compound, case, theory, remark, O K-edge absorption onset at a cross section of 0.25 Mb [eV], "E_centroid (O K-edge XAS, 528–548 eV) [eV]", O K-edge NEXAFS peak position (1st of 2) [eV], photon energy of O K-edge absorption peak 2 of 2 [eV]
"amorphous mixed oxide of indium, gallium and zinc in the atomic proportions 3:2:1", "O atom (neighbours In at 2.11 Å (which has 6 O), In at 2.16 Å (6 O), Zn at 2.27 Å (5 O), In at 2.32 Å (6 O)), pristine structure from quench run 3, 1 eV line broadening, absolute energy scale set by the measured peak of ZnO", r²SCAN with a full core hole, such values missed their lab check; a learned potential made the glass, 531.29, 537.93, 532.9, 538.6